DFT results

Q: What does ωB97M-V/SMD//B3LYP-D4 give for the transition state in the aqueous cleavage of the Ga-O bond of GaCl2(H2O)-OGa(OH)2(H2O) (a cluster model of Ga2O3) by water (3 further explicit waters, in pure water, hydrolysis; at this point: Ga-O breaks)?
A: The WBI(Ga–O_leaving) is 0.14, the intrinsic atomic orbital (IAO) charge on the Ga center is 1.05 e and the intrinsic atomic orbital (IAO) charge of the departing oxygen is -0.86 e.